Computed values

GaP (F-43m, no. 216), N_P at the (110) APB, after shear displacement parallel to the boundary plane, starting from the ideal structure, defect charge q = 0
functional: r2SCAN (VASP)
Bader charge on N at the site closest to the fault plane: -1.5 e
d_min(N–P) at the site closest to the fault plane: 1.815 angstrom
off-center displacement of N at the site closest to the fault plane: 0.06 angstrom
Bader charge of N far from the fault: -1.4 e
minimum N–Ga distance far from the fault plane: 2.062 angstrom
distance of the N atom from its ideal site in the bulk-like region far from the fault: 0.01 angstrom

LiRhIn2 (Fm-3m)
functional: r2SCAN + spin-orbit coupling
remark: not checked against measurements
electron-phonon coupling parameter: 0.379
electron–phonon transport coupling parameter: 0.390
logarithmic average phonon frequency ω_log: 11.5 meV

gaseous BMe2(OCH2CF3), name: dimethyl(2,2,2-trifluoroethoxy)borane
functional: binary-encounter-Bethe (BEB) theory on Hartree-Fock orbitals with an ωB97M-V threshold
remark: not checked against measurements
Maxwellian electron-impact ionization rate coefficient at T_e = 2 eV: 1e-16 m³/s
Maxwellian electron-impact ionization rate coefficient at T_e = 3 eV: 1.2e-15 m³/s
Maxwellian electron-impact ionization rate coefficient at T_e = 5 eV: 1.1e-14 m³/s
Maxwellian electron-impact ionization rate coefficient at T_e = 10 eV: 7.3e-14 m³/s

Sn_In with added H near the a-Al2O3/a-In3GaZn2O8 interface, 2.4 Å deep in a-In3GaZn2O8, measured from interface 1
functional: DFT (r2SCAN)
remark: one site in one model; this method missed its lab check
d(O-H), q = +2: 0.972 angstrom
harmonic O-H stretch wavenumber, charge state +2: 3648 cm-1
anharmonic O-H stretch vibration wavenumber, q = +2: 3462 cm-1
harmonic O–²H stretching frequency, charge state +2: 2656 cm-1
anharmonic O-D LVM wavenumber, q = +2: 2557 cm-1

clean Rh(111), Cl atom (bonded to Ti, and to 2 Rh of the surface; one of 2 alike) of intact adsorbed TiCl4, 1.01 nm⁻² coverage
functional: r2SCAN ΔSCF on r2SCAN+rVV10 geometries
remark: not checked against measurements
ΔBE(Cl 2p3/2) vs. Cl bonded to Ti in TiCl4(g) (adsorbate-free surface work function Φ added): -2.19 eV
initial-state term of ΔE_B(Cl 2p3/2) relative to Cl attached to Ti in TiCl4 gas, after adding the work function Φ of the adsorbate-free surface: 0.50 eV
final-state component ΔE_final of the Cl 2p3/2 shift from Cl bonded to Ti in TiCl4 gas, after addition of the work function of the surface without adsorbate: -2.69 eV

uncovered Mo(110) compared with a NH2/NH3 (3:1)-terminated AlN(0001) surface, one group per top Al atom, initial uptake of MoO2Cl2 after the inhibitor aniline (100 Pa; a full layer wherever it stays), partial pressure of the precursor: 10 Pa
functional: transition-state theory on optB88-vdW//r2SCAN+rVV10 (no better than guessing on published processes)
remark: r2SCAN+rVV10 missed its lab check on sticking probabilities; first steps on ideal surfaces, not a film's selectivity; the limits are for a further step that takes 1 s or no time; this approach missed its lab check on selectivity; uptake on AlN is rough; uptake on Mo(110) may be too high
lower bound on log10 of the ratio of uptake rates, Mo(110) to AlN, at 250 °C: -7.6
lower bound on log10 of the ratio of uptake rates, Mo(110) to AlN, at 400 °C: -5.8
lower bound on log10 of the ratio of uptake rates, Mo(110) to AlN, at 550 °C: -4.6
upper bound on log10 of the uptake-rate ratio, Mo(110) to AlN, at 250 °C: 4.8
upper bound on log10 of the uptake-rate ratio, Mo(110) to AlN, at 400 °C: 3.9
upper bound on log10 of the uptake-rate ratio, Mo(110) to AlN, at 550 °C: 3.4

clean Ru(0001), surface Ru atom (bonded to 9 Ru, and to N and C of the adsorbate; 0.1 Å above the adsorbate-free surface's top heavy atom) beside intact adsorbed imidazole, 0.99 nm⁻² coverage
functional: r2SCAN+rVV10
length of the shortest ruthenium–ruthenium bond: 2.64 angstrom
d_max(Ru–Ru): 2.76 angstrom
Ru–N(ads) bond length: 2.14 angstrom
Ru–C(ads) bond length: 2.25 angstrom

clean Si(001)-2×1, reaction GeCl2(g) → GeCl2* (addition to dangling bonds; the Ge atom bridges the two sites) at the two atoms of one dimer (bare Ge and bare Ge), 2.36 nm² cell
functional: r2SCAN+rVV10
length after reaction of the shorter of the two Ge-Ge bonds formed: 2.45 angstrom
length of the longer of the two new Ge–Ge bonds in the product: 2.45 angstrom

α-Ga2O3, titanium interstitial
functional: r2SCAN with HSE06 band edges
remark: a lower state may be missing; the guest may have taken a host atom's site; an unsure finite-size correction; a charge may not be stable
zero-phonon line energy E_ZPL for capture of a hole by the defect with charge +3: 3.56 eV
relaxation energy E_rel (hole capture, initial charge +3): 1.70 eV
spectral width of the emission at T = 300 K (h⁺ capture, initial q = +3): 0.79 eV

amorphous In-Ga-O with In:Ga = 1:1, O atom (bonded to 1 In and 2 Ga; 3.85 Å from the defect) at an O vacancy (charge +2; the missing O was bonded to 1 In and 3 Ga; nearest metals In at 2.0 Å, Ga at 2.3 Å, Ga at 2.5 Å, Ga at 2.6 Å and Ga at 2.9 Å)
functional: DFT (r2SCAN)
remark: such values missed their lab check; a learned potential made the glass
C_Q(¹⁷O): 4.28 MHz
η (EFG): 0.65

gaseous Ga(O)Me, name: methyloxogallium
functional: ωB97X-D3(BJ)
d(Ga–O): 1.641 angstrom
d(Ga–C): 1.921 angstrom
angle subtended at Ga by C and O: 180 °

gaseous ReO3, name: rhenium trioxide
functional: binary-encounter-Bethe (BEB) theory on Hartree-Fock orbitals with an ωB97M-V threshold
remark: not checked against measurements; its ionization threshold is unsure; Hartree-Fock's electronic state may differ from DFT's
total cross section for ionization by electron impact at 12 eV: 0.0274 Å²
total cross section for ionization by electron impact at 15 eV: 0.235 Å²
total cross section for ionization by electron impact at 20 eV: 1.39 Å²
total cross section for ionization by electron impact at 30 eV: 3.73 Å²
total cross section for ionization by electron impact at 50 eV: 6.05 Å²
total cross section for ionization by electron impact at 70 eV: 6.91 Å²